Simulation summary

[HISS] Y₂GaSi₂ (Immm, orthorhombic), (100) surface, 8.0 Å film: work function φ = 3.61 eV